Calculated properties

Calculations on the monoclinic magnesium cadmium telluride MgCd5Te6 (010) surface (space group Cm) (6.9-Å-thick slab) with r2SCAN yield an E_vac − E_CBM of 3.6 eV.

Calculations on the rhombohedral yttrium nickel zinc oxide Y2NiZnO6 (11-20) surface (space group R-3) (10.9-Å-thick slab) with LDA yield an E_vac − E_CBM of 6.0 eV.

With LDA, we obtain for a (11-20)-oriented surface of trigonal Li2BaSrBi2 intermetallic (space group P-3m1) (7.4-Å-thick slab) an E_vac − E_CBM of 2.9 eV.

With r²SCAN+D3(BJ), we obtain for a two-dimensional crystal of monoclinic GaIn5TeSe5 (space group Cm) (2-layer stack) (remark: doubtful) an E_vac − E_CBM of 4.3 eV.

With PBEsol, we obtain for the rhombohedral gold gallium sulfide AuGaS2 (11-20) surface (space group R-3m) (3.6-Å-thick slab) an E_vac − E_CBM of 3.9 eV.

With HSE06, we obtain for the (001) surface of RbHgBr3 (space group C2/m) (15.3 Å film) an E_vac − E_CBM of 3.5 eV.

With TASK, we obtain for the tetragonal rutile tin dioxide (101) surface (8.0-Å-thick slab) an E_vac − E_CBM of 5.4 eV. Experimentally, SnO2 (P42/mnm) has an electron affinity of 4.5 eV.

Calculations on the (100) surface of SrAc2S2H4 (space group I4/mmm) (4.2 Å film) with PBEsol yield an E_vac − E_CBM of 1.9 eV.

With HSEsol, we obtain for the monoclinic cesium beryllium oxide Cs2BeO2 (010) surface (space group C2/m) (8.8-Å-thick slab) an E_vac − E_CBM of 0.9 eV.

Calculations on the (100) surface of KAg2PSe4 (space group I-42m) (13.7 Å film) with MS0 yield an E_vac − E_CBM of 3.5 eV.

With r2SCAN, we obtain for the copper molybdate-III (010) surface (space group P-1) (9.7-Å-thick slab) (remark: not the ground state) an E_vac − E_CBM of 6.2 eV.

Calculations on the half-Heusler IrTiAs (110) surface (10.4-Å-thick slab) with r2SCAN yield an E_vac − E_CBM of 4.2 eV.

With LDA, we obtain for the tetragonal rubidium mercury oxide Rb2HgO2 (110) surface (space group I4/mmm) (11.6-Å-thick slab) an E_vac − E_CBM of 2.2 eV.

Calculations on the monoclinic SnAuSbTe3 (010) surface (space group P2_1/m) (8.6-Å-thick slab) with mTASK yield an E_vac − E_CBM of 3.6 eV.

Calculations on the orthorhombic Ca2BN2Cl (001) surface (space group Pnma) (13.4-Å-thick slab) with HSE06 yield an E_vac − E_CBM of 2.6 eV.

Calculations on a two-dimensional crystal of rhombohedral boron monoselenide (space group R-3m) (4-layer stack) with mTASK yield an E_vac − E_CBM of 1.9 eV.